{"compound": "monoclinic ordered Ga0.6Al0.4As0.8P0.2", "space_group": "No. 8", "method": "PBE+D3(BJ)", "formation energy from the elements [eV atom⁻¹]": -0.37}
{"compound": "cubic Sn3Y", "system": "(111) surface, 5.4 Å film", "method": "LDA", "remark": "doubtful", "DOS near EF (about ±0.2 eV) [states/eV per atom]": 0.572}
{"compound": "In4TeSeS2", "space_group": "P3m1", "system": "Bi substituting for Se, 1 in 4", "method": "PBE+D3(BJ)", "unit-cell parameter a [Å]": 4.054, "length of lattice vector c [Å]": 16.69, "avg. dopant–NN distance (3 neighbors) [Å]": 2.890, "atomic volume change ΔΩ/Ω0 [%]": 1.085}
{"compound": "MgSnN2", "space_group": "R3m", "system": "(11-20) surface, 8.4 Å film", "method": "LDA", "EA [eV]": 5.06}